Task: estimate the r²SCAN result for orthorhombic As$_{4}$HgZn (space group F222).
Answer: volume 24 Å³/atom

Q: What does HISS give for tetragonal LaMgRhSi$_{2}$ (space group I$\bar{4}$m2)?
A: The density of states within about 0.2 eV of the Fermi level is 0.276 states/eV per atom.

Task: estimate the LDA result for trigonal Mn$_{2}$Rh$_{3}$Sb (space group P$\bar{3}$m1).
Answer: density of states within about 0.4 eV of the Fermi level 0.732 states/eV per atom, spin polarisation near the Fermi level -20.19 % and largest spin moment on one atom 3.630 μB

Task: estimate the mTASK result for a neutral La-on-In antisite in LaRhIn (space group P31m) (27-atom cell).
Answer: density of states within about 0.4 eV of the Fermi level 0.616 states/eV per atom

Q: What does r²SCAN+SOC give for orthorhombic As$_{2}$B$_{5}$PSb$_{2}$ (space group Imm2)?
A: The electron effective mass is 0.37 m_e.

Q: What does PET-OMat-S (machine-learned potential) give for hexagonal Al$_{3}$CuNb$_{2}$ (space group P6$_{3}$/mmc)?
A: The bulk modulus is 142 GPa.

Task: estimate the GGA-PBEsol result for a (010)-oriented surface of monoclinic N$_{6}$RuTi$_{3}$Zr$_{2}$ (space group C2/m) (thickness t = 4.6 Å).
Answer: work function 3.4 eV

Task: estimate the PET-OMat-S (machine-learned potential) result for orthorhombic HfN$_{8}$Ti$_{6}$Zr (space group Fmmm).
Answer: formation energy -1.8 eV/atom

Task: estimate the LDA result for neutral antisite Ti on the Ta sublattice (site 1 of 2) in rhombohedral CTaTi (space group R3m) (calculated in a cell of 24 atoms).
Answer: density of states within about 0.4 eV of the Fermi level 0.667 states/eV per atom

Task: estimate the GGA-PBEsol result for Cu substituting for Mg in MgZrRuRh (space group P4mm) (1 in 8).
Answer: substitution energy 1.2 eV

Q: What does GGA-PBEsol give for tetragonal Co$_{2}$IrPt (space group P4/nmm)?
A: The density of states within about 0.4 eV of the Fermi level is 1.410 states/eV per atom, the spin polarisation near the Fermi level is -11.23 % and the largest spin moment on one atom is 1.562 μB.

Q: What does HISS give for hexagonal NbTe$_{2}$ (space group P6$_{3}$/mmc)?
A: The density of states within about 0.4 eV of the Fermi level is 0.539 states/eV per atom.

Q: What does r²SCAN give for C at the B position (site 3 of 3) in tetragonal B$_{4}$Gd (space group P4/mbm) (1/32 substitution)?
A: The density of states within about 0.4 eV of the Fermi level is 0.131 states/eV per atom, the spin polarisation near the Fermi level is -17.73 %, the net spin moment of the cell is 55.91 μB and the largest spin moment on one atom is 6.992 μB.

Task: estimate the vdW-DF3-opt2 result for a (001)-oriented surface of monoclinic NiPtZn$_{3}$ (space group C2/c) (thickness t = 8.6 Å).
Answer: work function 5.0 eV

Q: What does r²SCAN give for tetragonal CsFI (space group I4/mmm)?
A: The volume is 34 Å³/atom.

Q: What does LDA give for a (11$\bar{2}$0) surface slab of Cu$_{2}$PdY$_{4}$Zn (~7 Å thick ({110} of the parent cubic lattice), outermost Cu replaced by Ag)?
A: The work function is 3.0 eV.

Q: What does r²SCAN give for a neutral F interstitial in KBrF4 (space group I4/mcm) (24-atom cell, from the pure elements)?
A: The formation energy is 0.3 eV.

Q: What does GGA-PBEsol give for Hf at the Y position in monoclinic Ge$_{2}$PdY (space group P2$_{1}$/m) (1/8 substitution)?
A: The density of states within about 0.4 eV of the Fermi level is 0.341 states/eV per atom.

Task: estimate the GGA-PBEsol result for Ce at the W position in tetragonal BaO$_{4}$W (1/4 substitution).
Answer: substitution energy 3.0 eV

Task: estimate the LDA result for LiTl2FeF6 (space group Fm-3m).
Answer: largest spin moment on one atom 4.062 μB

Task: estimate the HSE06 result for a neutral C vacancy (site 2 of 4) in triclinic C$_{4}$Ge$_{3}$Si$_{7}$ (space group P1) (28-atom cell, chemical potentials of the pure elements) (remark: doubtful: it includes the strain energy of another functional's geometry).
Answer: formation energy 1.3 eV

Q: What does r²SCAN give for Cu4SnPb7 (space group P-43m) (remark: doubtful)?
A: The density of states within about 0.4 eV of the Fermi level is 0.569 states/eV per atom.

Q: What does r²SCAN+rVV10 give for Ba at the Rb position in tetragonal F$_{5}$NiRb$_{2}$ (space group P4/mmm) (1/8 substitution)?
A: The net spin moment of the cell is 5 μB and the largest spin moment on one atom is 1.144 μB.

Q: What does r²SCAN give for neutral antisite P on the Ga sublattice (site 2 of 7) in rhombohedral AsGa$_{7}$P$_{6}$ (space group R3m) (42-atom cell, chemical potentials of the pure elements)?
A: The formation energy is 3.2 eV.

Q: What does GGA-PBEsol give for a (100)-oriented surface of tetragonal HfSe (space group I4$_{1}$md) (thickness t = 8.8 Å)?
A: The work function is 4.2 eV.

Task: estimate the WC result for rhombohedral La$_{3}$P$_{2}$ (space group R$\bar{3}$m).
Answer: density of states within about 0.2 eV of the Fermi level 0.964 states/eV per atom

Q: What does GGA-PBEsol give for a (11$\bar{2}$0)-oriented surface of hexagonal BiLaPt (space group P6$_{3}$mc) (thickness t = 7.1 Å)?
A: The electron affinity is 3.7 eV.

Q: What does BEEF-vdW give for neutral antisite Ga on the Pd sublattice (9-fold site) in monoclinic Ga$_{4}$Pd$_{4}$Y$_{3}$ (space group C2/m) (33-atom cell, chemical potentials of the pure elements) (remark: doubtful: it includes the strain energy of another functional's geometry)?
A: The formation energy is 0.6 eV.

Task: estimate the TASK result for a sheet of TaFeTe2 (space group P3m1) (2 layers) (remark: doubtful).
Answer: work function 3.8 eV

Task: estimate the r²SCAN result for a (001)-oriented surface of trirutile O$_{6}$V$_{2}$W (thickness t = 17.2 Å).
Answer: density of states within about 0.2 eV of the Fermi level 0.316 states/eV per atom and largest spin moment on one atom 1.671 μB

Task: estimate the PBEsol+D3(BJ) result for a neutral In vacancy (site 5 of 5) in In5AlPSb5 (space group P1) (36-atom cell, from the pure elements) (remark: doubtful: it includes the strain energy of another functional's geometry).
Answer: formation energy 2.3 eV

Task: estimate the r²SCAN+D3(BJ)-ATM result for rhombohedral AsGa$_{5}$InNP$_{4}$ (space group R3).
Answer: electron effective mass 0.10 m_e